According to PBEsol on rescaled r2SCAN geometries, the V_Al–Cl complex in AlTiN2 (space group I41/amd) (Cl next to 6 N, 3 Ti and 1 Al, with one Ti shifted from its own site onto an Al site) (remark: not checked against measurements; the small cell strains the interstitial, raising its energy; the lone vacancy reconstructs, with one Ti atom moved from its own site to a site of Al) has a vacancy trapping energy of interstitial chlorine neglecting zero-point energy (positive when trapping is favorable) of 1.71 eV and an energy released when the vacancy captures an interstitial Cl atom (positive if exothermic, with r²SCAN zero-point correction) of 1.71 eV.

According to RPBE on rescaled r2SCAN geometries, the V_Zr–Cl complex in zirconium diboride (ZrB2) (space group P6/mmm) (Cl coordinated by 4 B and 2 Zr) (remark: not checked against measurements) has a vacancy trapping energy of interstitial chlorine neglecting zero-point energy (positive when trapping is favorable) of 7.05 eV and an energy released when the vacancy captures an interstitial Cl atom (positive if exothermic, with r²SCAN zero-point correction) of 7.10 eV.